hydroxylated monoclinic HfO2(001) (bridging OH density 7.6 nm⁻²), band of the antisymmetric Hf-O stretch of O bonded to three Hf (mixed with the skeletal bend at Hf bonded to six O; skeletal bend at Hf bonded to seven O; the higher in wavenumber of 2 such; one mode per cell) at the reacting site before the step O-H* + O-HfCl3* → (O)2HfCl2* + HCl (earlier: HfCl4 binds at O-H and loses Cl as HCl; one surface proton had also moved), simulation cell of 1.1 nm²
functional: DFT (PBEsol)
remark: such values missed their lab check in r2SCAN+rVV10
harmonic wavenumber: 626 cm-1

thermal ALD of Ni on Ni(111) from Ni(acac)2, then HI, then H2, doses: 10 Pa for 2 s then 100 Pa for 10 s then 100 Pa for 10 s, with 5 s purges, acac: acetylacetonate
functional: a mean-field microkinetic model on r²SCAN+rVV10//rev-vdW-DF2 (worse than guessing on published processes)
remark: this model missed its lab check; the model has no sink for the precursor's carbon, so any that stays limits growth; etching; that may be false, as this functional puts deposition too far uphill
net Ni growth per cycle (400 °C): -1.7 atoms/nm²

isolated GaN(0001) slab of 6 cation planes built from the P6_3mc wurtzite phase, 2×2 supercell, 4 F⁻ adsorbed on the positive surface and as many H⁺ on the negative surface per 35 Å² cell
functional: LDA on r²SCAN+rVV10 geometries
remark: not checked against measurements; the relaxation didn't fully converge; unsure, as the film's gap is nearly or fully closed in r2SCAN+rVV10; sensitive to the arrangement of H
vacuum level at the polarization's positive face minus that at its negative face: 6.23 eV

Ru(10-10) + 6.5 Br/nm² (adsorbed on the bare surface), removal of one surface atom as Ru(g), cell area 0.92 nm²
functional: r²SCAN+rVV10
remark: not checked against measurements; an upper bound; its electronic state is in doubt; r2SCAN+rVV10's magnetism here may be an artefact
removal energy (at the easiest site found, with any ligands taken from the surface): 7.24 eV

amorphous SiO2 surface with OH at an areal density of 4.1 nm⁻², Hf atom (bonded to 4 O, and to O of the surface) of intact adsorbed Hf(OEt)4, adsorbed at an areal density of 0.34/nm²
functional: PBEsol ΔSCF on r²SCAN+rVV10 geometries
remark: not checked against measurements; one small patch, and a learned potential made the glass; the surface is metastable, as it has a lower form; at best metastable, as a reacted form is lower; less sure for a transition metal in a compound
core-level Hf 4f7/2 binding-energy shift (relative to Hf bonded to 4 O in gaseous Hf(OEt)4): 0.34 eV

amorphous Ga-Zn mixed oxide with a molar Ga-to-Zn ratio of 1:1, Zn atom (bonded to 4 O; 3.74 Å from the defect) at an O vacancy holding one H (charge +1; as H on metal; the missing O was bonded to 1 Ga and 2 Zn; nearest metals Zn at 1.6 Å, Zn at 1.9 Å, Ga at 2.8 Å, Ga at 3.2 Å and Ga at 3.4 Å)
functional: DFT (r2SCAN)
remark: such values missed their lab check; a learned potential made the glass; includes a lasting rearrangement of the glass; the sign means little, as η is near 1
quadrupole coupling C_Q of ⁶⁷Zn: -11.0 MHz
field-gradient asymmetry η: 0.91

cubic tantalum metal in Im-3m, substitutional vanadium impurity complexed with the vacancy, lowest-energy state along the hop path
functional: DFT (r2SCAN)
local moment on the solute: 1.4 μB
change in the total moment from the defect: 1.5 μB

amorphous In-Ga mixed oxide with a molar In-to-Ga ratio of 2:1, O atom (bonded to 3 In and 1 Ga at 1.85 to 2.32 Å), quenched structure 5, no defects
functional: r²SCAN with semicore states
remark: such values missed their lab check; a learned potential made the glass
quadrupole coupling C_Q of ¹⁷O: -3.12 MHz

the gas-phase oxidative addition NbHCp2 + H2O → NbH2Cp2(OH)
functional: transition-state theory with Eckart tunneling on ωB97M-V//ωB97X-D3(BJ)
remark: this method missed its lab check on rates; needs a change of spin, so may be far slower; may be far slower at low pressure
log10 of the reaction probability per collision (100 °C, singlet path, high-pressure limit): -10.1
log10 of the reaction probability per collision (200 °C, singlet path, high-pressure limit): -9.1
log10 of the reaction probability per collision (300 °C, singlet path, high-pressure limit): -8.4
log10 of the reaction probability per collision (400 °C, singlet path, high-pressure limit): -7.9

amorphous In-Ga mixed oxide with a molar In-to-Ga ratio of 3:1, O atom (bonded to 3 In; 1.73 Å from the defect) at interstitial H (charge +1; as a hydroxyl; nearest metals Ga at 2.4 Å, In at 2.6 Å, In at 2.7 Å, In at 2.9 Å and In at 3.1 Å)
functional: DFT (r2SCAN)
remark: not checked against measurements; a learned potential made the glass; without the cell's charged background, about 0.2 eV higher per unit of positive charge; with the core hole its sign may differ
initial-state O 1s binding-energy shift (relative to its element's mean in the defect-free film): -0.01 eV
initial-state O 1s binding-energy shift (relative to the same atom without the defect): 0.29 eV

rearranged bare-surface C54-TiSi2(001) with 3.8 N atoms per nm² adsorbed, reaction 1/2 N2(g) → N(surface), cell area 1.57 nm²
functional: rev-vdW-DF2//r²SCAN+rVV10
remark: not checked against measurements; a rebuilt layer, which a real surface needn't reach
mean reaction energy (from zero up to this coverage): -1.55 eV
mean reaction energy (from 0.6 per nm² up to this coverage): -1.56 eV

180° domain wall on the (010) plane of Pca2_1 Hf0.5Zr0.5O2, with the tetragonal pattern reversed and the polar layers in register, which is locally Pbca, cations ordered in planes that alternate along c, at +2% biaxial strain across the polar axis
functional: LDA on r²SCAN+rVV10 geometries
remark: not checked against measurements
wall energy: 0.2 mJ/m²

Si0.5Ge0.5(100) with OH on the Si atom and H on the Ge atom of every dimer, alternating sides along the row, band of the O-H stretch of OH bonded to Si (2 modes per cell) at the reacting site before the step O-H* + Hf(NMe2)4 → O-Hf(NMe2)3* + HNMe2, simulation cell of 1.2 nm²
functional: r²SCAN+rVV10
remark: one random arrangement of the alloy
harmonic wavenumber (intensity-weighted mean): 3802 cm-1
anharmonic wavenumber (Morse estimate): 3613 cm-1
harmonic wavenumber with D in place of H: 2768 cm-1

polar orthorhombic (Pca21) HfO2 with La on 6.25% of the cation sites and compensating vacancies on 1.56% of the O sites, (001) film at +1% biaxial strain, one quasi-random Hf30La2O63 cell, uniform polarization reversal through the tetragonal structure
functional: DFT (PBEsol)
remark: the same calculation in r2SCAN+rVV10 missed its lab check; the tetragonal structure is no minimum here, so the path may pass by others; real films switch at far lower fields
intrinsic coercive field from the path's steepest slope (forward): 12.4 MV/cm
intrinsic coercive field from the path's steepest slope (backward): 9.6 MV/cm

reaction Rh(hfac)(CO)2(g) + 1/2 N2H4(g) → Rh(s) + 2 CF3CHO(g) + HCN(g) + 2 CO(g), hfac: hexafluoroacetylacetonate
functional: CCSD(T) with measured sublimation enthalpies
reaction enthalpy at 298 K: 1.87 eV

fluorinated monoclinic ZrO2(-111), with 18.0 F per nm², reaction Zr* + NMe3(g) → Zr(NMe3)* at a top Zr atom (originally bonded to 6 F; already out on the surface, 6.4 Å from its lattice site), in a rebuilt form of the surface, 1.33 nm² cell
functional: RPBE//r²SCAN+rVV10
remark: not checked against measurements; the surface has many rebuilt forms, and lower ones may exist; the surface is metastable, as it has a lower form
reaction energy of the ligand's uptake: -0.27 eV